Calculated properties

GW (G0W0 from PBE) gives the magnesium tin sulfide MgSnS3 (space group #1) a calculated direct band gap of 1.723 eV.
GW (G0W0 from LDA) predicts that Pb2MgS2Se (space group #164) (+2% biaxial strain in the (0001) plane) has a calculated direct band gap of 1.224 eV.
PBE0 predicts that ordered Ge0.75Si0.25 (space group #186) has a calculated direct band gap of 1.599 eV.
DFT-PBE predicts that Cd2ZnSeTe2 (space group Imm2) (+1% biaxial strain in the (100) plane) has a calculated direct band gap of 0.376 eV.